{"compound": "F4FeK", "space_group": "Cmcm", "method": "r2SCAN+U", "bulk modulus [GPa]": 50}